Computed values

Au2RhZr (P4/mmm, tetragonal); SCAN; V/N: 16.8 Å^3/atom
SnCdRb2Br6 (R3, rhombohedral); r2SCAN; direction-averaged optical dielectric constant: 4.053; directionally averaged long-wavelength refractive index: 2.013
Mg4BaO5 (C2/m, monoclinic); PET-OMAD-S (machine-learned potential); V/N: 12.2 Å^3/atom
PbSrSO6 (P312, trigonal); PBEsol; CBM effective mass: 0.42 m₀
VHf2Se4Te2 (P3m1, trigonal); N12-SX; total magnetic moment per atom: 0.14 μB per atom
PbInTlBr2I2 (Cm, monoclinic); LDA (remark: doubtful: it includes the strain energy of another functional's geometry); formation energy from the elements: -0.85 eV atom⁻¹
Ti6O (P-31m, trigonal), -2% (11-20) biaxial strain; r2SCAN; out-of-plane strain normal to (11-20): 1.723 %
GaAl2As3 (I-4m2), +1.2% biaxial strain in the (110) plane; LDA; strain energy per atom: 2.244 meV/atom; average in-plane stress (σxx + σyy)/2 (tensile > 0): 1.323 GPa
NiV3Ta2 (R-3m, rhombohedral); PBEsol; mean density of states in a window of roughly ±0.2 eV centred on EF: 1.117 states/eV per atom; VRH shear modulus G: 91.01 GPa; modulus of elasticity (Hill average): 239.8 GPa; elastic tensor component C11: 328.1 GPa; elastic tensor component C12: 158.8 GPa; elastic tensor component C13: 153.2 GPa
Zn2Be3Se2Te3 (R3m, rhombohedral); LDA+U; orientationally averaged effective hole mass (harmonic average): 0.336 m₀
YCsSe2 (R-3m, rhombohedral), constrained to the CsLaSe2 lattice; r2SCAN-L; theoretical direct band gap: 2.684 eV
Ni2NbSi2 (I4/mmm, tetragonal); PET-OMat-S (machine-learned potential); bulk modulus: 190 GPa
Si4Se7S (P3m1); HSE06+D3; theoretical bandgap energy: 1.15 eV
WC-type RuB, +3.6% (11-20) biaxial strain; rev-vdW-DF2; V/N: 10.7 Å^3/atom
AlPt3 (P-6m2, hexagonal); PBEsol; V/N: 14.8 Å^3/atom
LaMnSbO6 (P312), -2% biaxial strain in the (10-10) plane; mTASK; largest local spin magnetic moment μ_spin: 3.135 μB